Simulation summary

ordered MnCoSi0.5Ge0.5 (space group P-6m2), 1 + 1 superlattice by MACE-MPA-0 (machine-learned potential) -> elastic Debye temperature 443.1 K
MnRh (space group Pm-3m) by SCAN+rVV10 -> density of states within about 0.4 eV of the Fermi level 0.771 states/eV per atom, spin polarisation near the Fermi level 68.32 %, largest spin moment on one atom 3.700 μB [observed: MnRh (tetragonal CuAu (L1_0) type, P4/mmm): ordered moment = 2.3 μB (for Mn, 77 K, neutron diffraction)]
ReMoB2 (space group I-4m2), 1 + 1 superlattice by MACE-MPA-0 (machine-learned potential) -> elastic Debye temperature 558.0 K
ordered Hf0.5Zr0.5TiIr (space group Pmma), 2 + 2 superlattice by r²SCAN -> mean distance from Hf to its 16 nearest neighbours 3.128 Å
Ag2AlGaS4 (space group P3m1), 1 + 1 superlattice by r²SCAN -> volume 18.6 Å³/atom
Ca2Mg2TaNbN6 (space group P1), 2 + 2 superlattice by MS-B86bl -> electron effective mass 0.60 m_e
RhZn2Ga (space group P21/m) by PET-OMAD-S (machine-learned potential) -> volume 13.8 Å³/atom
ordered Ba0.25Sr0.5Ca0.25Ir (space group Pm), 2 + 2 superlattice by r²SCAN -> density 8.366 g/cm³, mean distance to the nearest neighbour 2.718 Å, lattice constant a 5.662 Å, lattice constant b 4.553 Å, lattice constant c 17.27 Å, β of the conventional cell 90.11 °
ordered Ba0.5Sr0.5Sb2 (space group P-1), 2 + 2 superlattice by LDA -> density of states within about 0.4 eV of the Fermi level 0.236 states/eV per atom
ordered Cu2GeSe1.5S1.5 (space group Pmm2), 1 + 1 superlattice by PBEsol -> formation energy -0.29 eV/atom
ScSbIn2O6 (space group R3), 1 + 1 superlattice by r²SCAN -> electron effective mass 2.67 m_e
VMoSe2Te2 (space group P3m1) by MVS -> magnetic moment 0.17 μB/atom
CaMgZn2O2S2 (space group P3m1), 2 + 2 superlattice by r²SCAN -> theoretical band gap 2.42 eV
MnFeNi4Ga2 (space group P4/mmm) by PBEsol -> density of states within about 0.4 eV of the Fermi level 0.716 states/eV per atom, spin polarisation near the Fermi level -40.40 %, largest spin moment on one atom 3.177 μB
LaYC4 (space group P4/nmm), 2 + 2 superlattice by PBEsol -> volume 15.0 Å³/atom
LaYIr2AlGa2 (space group Cm), 1 + 1 superlattice by r²SCAN -> mean distance from La to its nearest neighbour 2.897 Å, mean distance from Y to its nearest neighbour 3.002 Å